Formula	Case	Method	Remark	Result
nitrogen incorporated in place of oxygen in the amorphous InGaZnO4 network	fourfold O site in the pristine host, with Ga at 1.89 Å, Zn at 2.07 and 2.15 Å, and In at 2.13 Å	HSE06	a learned potential made the glass; not checked against measurements, and a related check on crystals missed; a single hole may be bound too weakly; one site in one model	U_eff 0.03 eV
threefold-coordinated C atom with one dangling bond and three Si neighbours, near the interface between SiO2 and 4H-SiC(1-100)	0.4 Å on the 4H-SiC side of interface 1	TASK	one site in one model; the same calculation in HSE06 failed its lab check	effective correlation energy U for defect charge q = 0 1.91 eV